monoclinic ZrO2 (P21/c), Ti on Zr's site next to interstitial O, charge 0, C1 symmetry, local vibrational mode: the only one, mainly a stretch of O-O | HSE06 at r²SCAN's lattice (remark: its lab check passed, but had no case like this; the structure may be metastable in r2SCAN) | wave number within the harmonic approximation 985 1/cm
SiO2(101) surface (α-cristobalite) bearing 4.9 OH/nm² as single silanols, reaction O-SiMe3* + GaMe3 → O-GaMe2* + SiMe4 (inhibitor's displacement; following O-H* + SiMe3(NMe2) → O-SiMe3* + HNMe2; the grafted Si is bonded to one O of the surface), slab model with a 1.63 nm² lateral cell | ωB97M-V//r²SCAN+rVV10 (remark: not checked against measurements) | activation energy from the adsorbed state 2.61 eV | saddle-point energy relative to the separated reactants 1.75 eV | reverse activation barrier measured from the adsorbed final state 2.18 eV | overall barrier height, largest energy difference between any state and a later, higher one, counting desorption 2.61 eV
amorphous phase of In-Ga-Zn-O with 10:1:1 cation stoichiometry, O atom (bonded to 3 In; to 4 In without the defect; 3.93 Å from the defect) at an O vacancy (charge +2; the missing O was bonded to 2 In and 1 Ga; nearest metals In at 2.0 Å, In at 2.2 Å, Ga at 2.3 Å, In at 3.6 Å and Zn at 3.8 Å) | r2SCAN (remark: not checked against measurements; a learned potential made the glass; includes a lasting rearrangement of the glass; without the cell's charged background, about 0.2 eV higher per unit of positive charge; with the core hole its sign may differ) | O 1s binding energy shift in the initial-state approximation, relative to the O mean in the pristine film -0.76 eV | initial-state chemical shift of the O 1s XPS binding energy from the same atom's defect-free value -0.24 eV
bare β-Si3N4(0001), surface N atom (bonded to 2 Si, and to Al of the adsorbate; 0.3 Å below the adsorbate-free surface's top heavy atom) beside intact adsorbed AlMe2Cl, coverage 0.67 per nm² | r²SCAN ΔSCF on r²SCAN+rVV10 geometries (remark: its lab check passed, but had no case like this; the surface is metastable, as it has a lower form; at best metastable, as a reacted form is lower) | N 1s BE (vs. E_vac of the adsorbate-free surface, one-point calibration to experiment) 403.00 eV | N 1s binding energy shift relative to the substrate peak 0.36 eV | initial-state part of BE(N 1s) − BE(substrate N 1s) 0.23 eV | final-state contribution to the N 1s core-level shift relative to the substrate peak 0.13 eV
amorphous In-Ga-Zn oxide (In:Ga:Zn = 2:1:1), O atom (bonded to 2 Ga and 2 Zn; 2.91 Å from the defect) at an O vacancy holding one H (charge +1; as H on metal; the missing O was bonded to 2 In and 2 Zn; nearest metals Zn at 1.8 Å, Zn at 2.0 Å, In at 2.3 Å, In at 2.6 Å and Ga at 3.4 Å) | r2SCAN (remark: not checked against measurements; a learned potential made the glass; without the cell's charged background, about 0.2 eV higher per unit of positive charge; with the core hole its sign may differ) | O 1s binding energy shift in the initial-state approximation, relative to the O mean in the pristine film 0.55 eV | initial-state chemical shift of the O 1s XPS binding energy from the same atom's defect-free value 0.09 eV
gas-phase dissociative ionization e⁻ + ZrF4(thf) → ZrF4 + THF⁺ + 2 e⁻, thf: tetrahydrofuran | PBE0-D3(BJ)//ωB97X-D3(BJ) (remark: not checked against measurements) | thermodynamic energy threshold E_thr at 0 K 9.97 eV
bare Mo(110), ordered monolayer of the thiol C12H10S (R-SH → RS* + ½ H2, R = biphenyl-4-yl), 4.77 molecules per nm², 2 per cell | BEEF-vdW on rev-vdW-DF2 geometries (remark: not checked against measurements) | SAM formation energy per molecule vs the unfunctionalized surface and gas-phase precursor (negative if exothermic) -2.62 eV | Φ_bare 4.79 eV
amorphous phase of InGaZnO4 (270 K/ps quench), O atom (bonded to 2 In and 1 Ga; 3.62 Å from the defect) at an O vacancy (charge 0; the missing O was bonded to 2 In and 1 Ga; nearest metals In at 1.7 Å, In at 2.1 Å, Ga at 2.4 Å, Ga at 3.1 Å and Ga at 3.4 Å) | r2SCAN (remark: not checked against measurements; a learned potential made the glass; the structure isn't a minimum in HSE06; with the core hole its sign may differ) | O 1s binding energy shift in the initial-state approximation, relative to the O mean in the pristine film 0.09 eV | initial-state chemical shift of the O 1s XPS binding energy from the same atom's defect-free value -0.39 eV
bare tungsten(110), reaction HfCp2Cl2 → Hf(C5H5)2Cl* + Cl* (HfCp2Cl2 = dichlorobis(cyclopentadienyl)hafnium) at a full inhibitor layer of acetic acid (bound by AcOH → C2H3O2* + ½ H2; 7.4 per nm²), 1.48 nm² slab cell, gas phase at 10 Pa | transition-state theory on optB88-vdW//r²SCAN+rVV10 (remark: not checked against measurements; from a constrained structure, not a true saddle; with estimated vibrations) | log10(k/s⁻¹) from the adsorbed state at 250 °C -47.3
the reaction 8 AlH3(N(CH3)3)(g) + TaI5(g) → Al3Ta(s) + 5 AlH2I(g) + 8 N(CH3)3(g) + 7 H2(g) | r²SCAN+rVV10//rev-vdW-DF2 (remark: this method missed its lab check, putting depositions too far uphill) | reaction energy without zero-point or thermal corrections 2.41 eV | reaction Gibbs energy at 200 °C with all gaseous species at partial pressures of 1 bar -5.34 eV | reaction Gibbs energy at 300 °C with all gaseous species at partial pressures of 1 bar -6.80 eV | reaction Gibbs energy at 400 °C with all gaseous species at partial pressures of 1 bar -8.27 eV
MoP (P-6m2), Co migration by the vacancy mechanism, on Mo's site, paired with a vacancy of Mo | PBEsol on r²SCAN geometries (remark: not checked against measurements; activation energies built on it missed their lab check) | activation energy for migration within the (001) plane 3.90 eV | upper bound on the barrier to 3D long-range migration, E_m 4.52 eV | highest transition-state energy among the impurity hops, referenced to the ground-state impurity–vacancy complex 1.24 eV
dissociation of adsorbed Ti(NH)F2 into adsorbed TiNF2 and H on the N/Ti-terminated TiN(100) surface | rev-vdW-DF2 (remark: this method missed its lab check) | intrinsic activation energy of the surface step, from the adsorbed reactant 1.19 eV
clean Si(001)-(2×1) surface, reaction C2H2(g) → C2H2* (addition to dangling bonds; one C atom bonds to each site) at neighbouring atoms of two dimers in one row (bare Ge and bare Ge), slab model with a 2.36 nm² lateral cell | r²SCAN+rVV10 (remark: a state with two lone dangling bonds may have a lower, spin-polarized form) | r(C-Ge) of the shorter of the two newly formed bonds in the final state 1.99 Å | product C–Ge distance for the longer of the two bonds formed in the reaction 2.00 Å
gas-phase reaction AlH2(iPr-amd) → AlH(CH3CH(CH3)NC(CH2)NCH(CH3)CH3) + H2, iPr-amd: N,N'-diisopropylacetamidinate | transition-state theory on ωB97M-V//PBE0-D3(BJ) with Lindemann falloff (remark: this method missed its lab check on main-group rates) | base-10 logarithm of the reaction rate constant in s⁻¹ at 300 °C in N2 at 100 Pa -8.1
gas-phase reaction Ta(NEt)(OtBu)3 → Ta(NEt)(OtBu)2 + OtBu | a collision-limit estimate on PBE0-D3(BJ) (remark: not checked against measurements) | log10 of an upper bound on the high-pressure rate constant in s⁻¹ at 200 °C -31.0 | log10 of an upper bound on the high-pressure rate constant in s⁻¹ at 300 °C -21.9 | log10 of an upper bound on the high-pressure rate constant in s⁻¹ at 400 °C -15.5
bare ruthenium(0001), reaction HfCp(NMe2)3 → C11H22HfN3* + H* (by C-H scission; HfCp(NMe2)3 = (cyclopentadienyl)tris(dimethylamido)hafnium) at a full inhibitor layer of hexafluoroacetylacetone (enol) (bound by Hhfac → C5HO2F6* + ½ H2; 2.5 per nm²), 1.57 nm² slab cell, gas phase at 10 Pa | transition-state theory on rev-vdW-DF2//r²SCAN+rVV10 (remark: not checked against measurements; a product has no bond to the surface, and might desorb; an unconfirmed saddle; the inhibitors move aside, over an unknown barrier; with estimated vibrations) | common logarithm of the rate coefficient for the reverse process (per second) at 250 °C 2.0
amorphous In-Ga-Zn oxide (In:Ga:Zn = 1:1:2), 12 O atoms (those within 4 Å of the defect) at an O vacancy (charge 0; the missing O was bonded to 2 In and 2 Zn; nearest metals Zn at 1.7 Å, In at 2.2 Å, In at 2.6 Å, Zn at 3.0 Å and Ga at 3.1 Å) | r2SCAN (remark: not checked against measurements; a learned potential made the glass) | mean O 1s binding energy shift in the initial-state approximation, relative to the same atoms without the defect 0.03 eV
•Ga≡As3 defect near the HfO2/GaAs(110) interface, 1.0 Å into the GaAs from interface 2, the lower (110) face of GaAs against HfO2, total charge +1, reaction: Ga-H + H in a bond of the channel → bare Ga + H2 | r²SCAN + transition-state theory with a kT/h prefactor (remark: one path at one site in one model; the bonds that change differ from those named; not checked against measurements) | log₁₀ of the forward reaction rate (s⁻¹) including zero-point energy at 125 °C 1.8 | log₁₀ of the forward reaction rate (s⁻¹) including zero-point energy at 400 °C 6.6 | log10 k_r (s⁻¹, ZPE-corrected, T = 125 °C) 5.6 | log10 k_r (s⁻¹, ZPE-corrected, T = 400 °C) 8.8
gaseous NbOBr⁻, quartet, anion of: bromooxoniobium | ωB97X-D3(BJ) | Nb–O distance 1.720 Å | Nb–Br distance 2.600 Å | Br-Nb-O bond angle 132 deg
Si(111) covered with hydrogen except at the reacting site, band of the Si-P stretch of PH2 bonded to Si (mixed with the motion of the slab's own bonds; one mode per cell) at the reacting site after the step PH3(g) → PH2* + H* (at two neighbouring top atoms (bare Si and bare Si)), computational cell 1.2 nm² in area | r²SCAN+rVV10 (remark: the product may have lower forms) | avg. bond length (stretching bonds) 2.273 Å | Cartesian harmonic force constant k coupling the two atoms along their bond 9.1 eV/Å² | contribution of the assigned motion to the band 76 %
gallium arsenide, O_As-O_As, charge +2, atom: O with 3 Ga at 1.98 to 2.03 Å, part of the defect | HSE06 ΔSCF on r²SCAN geometries (remark: such values missed their lab check; one k-point can split like atoms by about 0.3 eV) | O 1s binding energy minus that of oxygen substituting for arsenic in charge state +1 0.22 eV
ZnO (P63mc), N on O's site at the inversion domain boundary of the type IDB* on (10-10), charge -1 | PBEsol on r²SCAN geometries (remark: not checked against measurements) | ΔE_seg (site adjacent to the fault plane, nearest position, negative = segregation favored) 0.127 eV | segregation energy at the lowest-energy site near the fault (negative = bound) -0.043 eV
(111)-oriented CoSi2 with a bare surface ending in the atomic planes Si, Co, Si, C atom (bonded to 3 H and Pt; 5.5 Å above the adsorbate-free surface's top heavy atom; one of 2 alike) of intact adsorbed Pt(MeCp)Me3, coverage = 0.91/nm2 | r²SCAN on r²SCAN+rVV10 geometries (remark: a charge-transfer final state, so the main line may lie higher) | final-state Bader charge of C, including the core-hole charge -1.04 e | Bader electron gain ΔN of the adsorbate in response to core ionization (overestimates the transferred charge) 0.63
polar Pca2₁ phase of Hf0.5Zr0.5O2 with 9.38 cat.% Zn and compensating vacancies on 4.69% of O sites, σ = 0, Zr15Hf14Zn3O61 SQS (one configuration), monodomain, direction 1 = longest axis, direction 3 = +P defined from the fluorite structure | PBEsol (remark: not checked against measurements; linear only in small strains) | piezoelectric constant e33 -0.91 C/m² | piezoelectric constant e31 -0.17 C/m² | piezoelectric constant e32 -1.10 C/m² | piezoelectric constant e15 0.19 C/m² | piezoelectric constant e24 0.77 C/m²
CHCHCC* dissociation into CHCHC* and C* on the Al-terminated Al3Ti(110) surface | harmonic transition-state theory on rev-vdW-DF2 (remark: this method missed its lab check on barriers) | log10 of the forward rate constant in s⁻¹ at 200 °C -0.9 | log10 of the forward rate constant in s⁻¹ at 300 °C 1.5 | log10 of the forward rate constant in s⁻¹ at 400 °C 3.1 | lg(k_rev/s⁻¹) at 300 °C, site-normalised, unit coverages 5.8
wurtzite AlN with Zn on 16.7% of the cation sites and Si on 16.7% of the cation sites, (0001) film at -1% biaxial strain, one quasi-random Al32Zn8Si8N48 cell, single domain | PBEsol (remark: not checked against measurements) | piezoelectric constant e33 1.10 C/m² | piezoelectric constant e31 -0.63 C/m² | piezoelectric constant e15 -0.41 C/m² | e31,f piezoelectric coefficient of a substrate-clamped film -0.94 C/m²
aluminum nitride, C_Al defect, charge 0, spin 1/2, about Cs symmetry, nucleus: Al with 4 N at 1.87 to 2.00 Å, 3.08 Å from the atom with the most spin, mean of 2 alike | PBEsol on HSE06 geometries | site spin magnetisation (Voronoi-cell integration) 0.016 electrons
o-hafnium oxide (Pca2_1), N_i defect | r2SCAN (remark: the spin is unsure; a lower state may be missing) | on-site magnetic moment of N in the +2 charge state, integrated over the PAW sphere 0.43 μB | on-site magnetic moment of N in the 0 charge state, integrated over the PAW sphere 0.45 μB
the gas-phase reaction AsCl2(NHMe) → AsCl2 + NHMe | a collision-limit estimate on PBE0-D3(BJ) (remark: not checked against measurements) | log10 of an upper bound on the high-pressure rate constant in s⁻¹ at 200 °C -9.9 | log10 of an upper bound on the high-pressure rate constant in s⁻¹ at 300 °C -4.9 | log10 of an upper bound on the high-pressure rate constant in s⁻¹ at 400 °C -1.4
gas-phase protolysis Si(CH3)3(N(CH3)2) + HCl → SiCl(CH3)2(N(CH3)2) + CH4 | CCSD(T)//ωB97X-D3(BJ) (remark: the same calculation in ωB97M-V missed its lab check on activation energies) | activation enthalpy ΔH‡ at 298 K for the singlet pathway from isolated reactants 133.4 kJ/mol
SiIN(C(CH3)(NCH3))(CH3) adsorbed on the mixed Ni/Si-terminated NiSi(111) surface | r²SCAN+rVV10//rev-vdW-DF2 (remark: the same calculation in rev-vdW-DF2 missed its lab check) | ΔE_form against gas-phase CH4, NH3, SiH4, HI and H2 1.53 eV
methylcyclopentadienyl (MeCp) adlayer on the (211) face of rhodium, slab area 1.07 × 10⁻¹⁴ cm² per cell | optB88-vdW//rev-vdW-DF2 (remark: not checked against measurements; a forced packing, past saturation) | E_f per adsorbate at 3.7 nm⁻² (average, referenced to CH4(g) and H2(g)) 5.09 eV | E_f per adsorbate at 4.7 nm⁻² (average, referenced to CH4(g) and H2(g)) 5.62 eV | E_f per adsorbate at 5.6 nm⁻² (average, referenced to CH4(g) and H2(g)) 6.01 eV